Q: What does DFT (r2SCAN) give for SnGe2Te6 in C2/c?
A: The Te-site bond length averaged over the 2 nearest neighbours is 2.668 Å.